Computed values

| compound | space group | case | method | theoretical minimum direct band gap [eV] |
|---|---|---|---|---|
| tetragonal Al2BiO6Sc | P4/mmm, no. 123 | - | HSE06 | 4.091 |
| tetragonal CdGe2MgP4 | I-4, no. 82 | -1.2% isotropic strain within the (001) plane | HSE06@PBE | 2.275 |